Simulation summary

| Compound | Space group | Case | Functional | Remark | Result |
|---|---|---|---|---|---|
| gas-phase reaction Zr(OMe)4(NMe3) → Zr(OMe)4 + NMe3 | - | - | a collision-limit estimate on CCSD(T)//PBE0-D3(BJ) | not checked against measurements | upper-limit estimate of log10(k∞ / s⁻¹) at T = 200 °C 8.7; upper-limit estimate of log10(k∞ / s⁻¹) at T = 300 °C 10.1; upper-limit estimate of log10(k∞ / s⁻¹) at T = 400 °C 11.1 |
| gas-phase reaction SnH3(SiH3) → SnH2(SiH3) + H | - | - | a collision-limit estimate on ωB97M-V//PBE0-D3(BJ) | not checked against measurements | upper-limit estimate of log10(k∞ / s⁻¹) at T = 200 °C -17.0; upper-limit estimate of log10(k∞ / s⁻¹) at T = 300 °C -11.0; upper-limit estimate of log10(k∞ / s⁻¹) at T = 400 °C -6.8 |
| ZnO | P63mc | wurtzite structure, in shear on (0001) along [1-100], other stresses relaxed | HSE06 on r²SCAN geometries | on a coarse k-mesh that may miss the band edges | Eg at the highest stress reached with r2SCAN 2.22 eV |
| gaseous NiOCl | - | name: chlorooxonickel | ωB97M-V//ωB97X-D3(BJ) | not checked against measurements; unsure, as CCSD(T) disagrees; spin-contaminated; lacks the spin-orbit correction | adiabatic ionization energy (rearranged cation) 10.41 eV |
| wurtzite aluminum nitride | P6_3mc | Mg_Al center | DFT-HSE06 | - | nearest-neighbour Mg–N distance, charge state 0 1.99 Å; displacement of Mg from the lattice site in charge state 0 0.10 Å |
| Mn_2 on single-layer WS2 | - | lowest-energy 3D or upright configuration | r²SCAN+rVV10 | the heaped form may be barely stable, or a saddle; its magnetic state differs between methods | r_min(Mn-Mn) within the cluster 2.64 Å; distance to the nearest surface S atom 2.40 Å; overall charge state of the cluster from Bader charge analysis 0.63 e; sum of the Hirshfeld spin moments of the cluster atoms 9.6 Bohr magnetons; adhesion energy of the cluster to the support, without cluster relaxation energy (positive = attractive) 0.95 eV |
| TaOF(OH)4²⁻ (aq) | - | octahedral coordination, spin singlet | B3LYP-D4/C-PCM with no outer waters | - | O-H bond distance (most positive H) 0.967 Å; zero-point vibrational energy (ZPVE) 141.5 kJ/mol; coordination number of the Ta center 6 |
| a shorted capacitor of wurtzite Al0.67Sc0.33N (0001) between Ti-ended TiN(111) electrodes | - | 8 cation planes thick, ordered alloy with zigzag chains of the rarer cation, rock-salt TiN strained to fit the film, abrupt single-domain model, with 1/3 N removed for each outermost cation at its top interface | LDA on r²SCAN+rVV10 geometries | not checked against measurements; the electrode is strained by up to 5.6% | [E(P↑) − E(P↓)]/A -0.06 J m⁻² |
| Ru(CH2CHCHCH2)(PhEt)/purge/O2/purge/H2/purge sequence for thermal ALD of Ru on Ru(0001) | - | doses: 10 Pa for 2 s then 100 Pa for 10 s then 100 Pa for 10 s, with 5 s purges, PhEt: ethylbenzene | a mean-field microkinetic model on optB88-vdW//rev-vdW-DF2 (worse than guessing on published processes) | this model missed its lab check; the precursor already loosens a ligand as it lands; the model has no sink for the precursor's carbon, so any that stays limits growth; self-limited growth; may be a numerical spike | net Ru gain per ALD cycle at a substrate temperature of 300 °C 1.8 atoms/nm² |
| Cr on Zr's site in free-standing monolayer 1T-ZrSe2 | - | - | r²SCAN+rVV10 | depends on the cell's size; not checked against measurements | formation energy when neutral (from bcc Cr and hcp Zr) 3.12 eV |
| diamond cubic silicon | Fd-3m | Ir_Si center, charge-neutral, 1 unpaired spin | HSE06 (partly with r²SCAN force constants) + T-matrix and Boltzmann transport | the same calculation in r2SCAN missed its lab check; leaves out scattering by the defect's spin or reorientation; rough, as its electronic state depends on the k-points | number density of defects degrading the 300 K lattice thermal conductivity by 10% 5.8e+17 cm⁻³; number density of defects degrading the 300 K lattice thermal conductivity by 50% 1.9e+19 cm⁻³ |
| O-site N dopant in amorphous InGaZnO (In/Ga/Zn = 1/1/4) | - | O site, d(O–Ga) = 1.84, 1.88 Å and d(O–Zn) = 2.02, 2.25 Å in the pristine structure | DFT-r2SCAN | a learned potential made the glass; not checked against measurements, and a related check on crystals missed; a single hole may be bound too weakly; one site in one model | (+/0) level's depth below the conduction band minimum 0.39 eV; (+/0) level relative to the valence band maximum 0.78 eV |
| an extra Rb atom in organosilicate glass (SiCOH) with two methyl groups to three Si | - | Fermi level at mid-gap | PBEsol on r²SCAN geometries | not checked against measurements; the glass is a bond-switching model | lowest-energy charge state 1 e |
| decomposition of adsorbed CCHCCHO to adsorbed CCHO and adsorbed CHC on the Mo(321) surface | - | - | r²SCAN+rVV10//rev-vdW-DF2 | the same calculation in rev-vdW-DF2 missed its lab check | energy barrier for the surface reaction from the adsorbed initial state 0.50 eV |
| rutile-structured TiO2 with Ti-site Ce substitution (1 in 8 f.u.) | - | stress-free, space group Cm, the ideal rutile cell's axes a ≤ b | r²SCAN+rVV10 | this method missed its lab check; functionals disagree on how polar it is; the cell is polar, so this may be a frozen ferroelectric's response; its symmetry isn't settled; undoped rutile TiO2 comes out much too soft | frequency of the a-polarised soft phonon 12 1/cm; ω_soft (E ∥ b) 12 1/cm; wavenumber of the soft transverse optical phonon polarised along c 63 1/cm; ratio of the soft-mode dielectric strength to the ionic permittivity along a 0.20; proportion of the ionic dielectric response along b arising from the soft phonon 0.20; Δε_soft/ε_ion along c 0.21 |
| polar orthorhombic (Pca21) ZrO2 with Ba on 3.12% of the cation sites and compensating vacancies on 1.56% of the O sites | - | clamped to the polar phase's (111) plane at -2% biaxial strain, in its own lowest orientation, one quasi-random Zr31BaO63 cell | DFT-PBEsol | not checked against measurements | calculated bandgap (counting any defect levels) 3.7 eV |
| amorphous In-Zn oxide (In:Zn = 1:1) | - | Zn atom (bonded to 4 O at 1.97 to 2.02 Å), defect-free, quenched sample 4 | HSE06 on r²SCAN geometries | such values missed their lab check; a learned potential made the glass | ⁶⁷Zn C_Q 32.2 MHz |
| clean (111) facet of Cu | - | bis(cyclopentadienyl)dihydridomolybdenum adsorbed, supercell area of 0.88 nm² | r²SCAN+rVV10 | - | shortest hydrogen–copper distance, from the molecule to the surface 1.77 Å; maximum adsorption-induced Mo–H bond stretching in the molecule 6 %; net charge of the adsorbed molecule by Bader charge analysis 0.08 e |
| In2O3 in the amorphous phase | - | O atom (neighbours In at 2.04 Å (which has 5 O), In at 2.09 Å (6 O), In at 2.20 Å (6 O); 2.33 Å from the defect) at interstitial H (charge -1; as H on metal; nearest metals In at 1.8 Å, In at 2.3 Å, In at 2.5 Å, In at 2.5 Å and In at 3.2 Å) | HSE06 on r²SCAN geometries | such values missed their lab check; a learned potential made the glass; usually not the lowest form at this charge | C_Q (e²qQ/h) of ¹⁷O 4.78 MHz; η (EFG) 0.29 |
| wurtzite polymorph of ZnO missing 6.25% of its lattice oxygen with the resulting vacancies uncompensated | - | Zn48O45 periodic cell, no epitaxial constraint, relaxed lattice | DFT (LDA) | not checked against measurements | longitudinal wave velocity along the c axis at constant electric displacement 6.18 km/s |
| amorphous SiO2 with 4.1×10¹⁴ OH/cm² | - | reaction Ru(tmm)(CO)3 → Ru(tmm)(CO)2* + CO (Ru(tmm)(CO)3 = tricarbonyl(trimethylenemethane)ruthenium) at a full inhibitor layer of (tert-butyl)(dimethylamino)dimethylsilane (bound by SiMe2(tBu)(NMe2) + H* → SiC6H15* + C2H7N; 2.1 per nm²), supercell area of 1.45 nm² | ωB97M-V//r²SCAN+rVV10 | not checked against measurements; one patch of a glass that a learned potential made; the slab has a lower form | reaction energy with the products still adsorbed, referenced to the separated reactants 1.16 eV; net reaction energy with reactants and products at infinite separation 1.03 eV |
| bare β-Si3N4(0001) | - | band of the N-C stretch of CH3 bonded to N (mixed with the C-C stretch of CH3 bonded to C; skeletal bend at Si bonded to four N; the lower in wavenumber of 2 such; one mode per cell) at the reacting site after the step Hf(NEtMe)4 → Hf(NEtMe)3* + NEtMe*, 1.5 nm² cell | rev-vdW-DF2 | the product may have lower forms | mean length of the bonds involved in the stretch 1.500 Å |
| gas-phase reaction La(iBu)3 → La(iBu)2 + iBu | - | - | a collision-limit estimate on PBE0-D3(BJ) | not checked against measurements | upper-limit estimate of log10(k∞ / s⁻¹) at T = 200 °C -8.7; upper-limit estimate of log10(k∞ / s⁻¹) at T = 300 °C -3.5; upper-limit estimate of log10(k∞ / s⁻¹) at T = 400 °C 0.2 |
| amorphous In-Ga-Zn-O (In:Ga:Zn = 1:1:2) | - | O atom (neighbours Ga at 1.83 Å (which has 4 O), Zn at 1.91 Å (4 O), Zn at 1.94 Å (4 O), Zn at 2.50 Å (5 O)), defect-free quenched model 1 in its rearranged, lower-energy state, convolved with a 1 eV broadening function, energy axis calibrated on the observed ZnO peak | LAK with a full core hole on r²SCAN geometries | such values missed their lab check; a learned potential made the glass | X-ray absorption onset E_onset at the O K edge (0.25 Mb criterion) 532.44 eV; O K-edge absorption centroid position in the 528–548 eV window 538.53 eV; energy position of peak 1 of 3 in the O K-edge X-ray absorption near-edge structure 534.5 eV; photon energy of O K-edge absorption peak 2 of 3 536.7 eV; energy of the 3rd of 3 peaks in the O K-edge XAS spectrum 544.1 eV |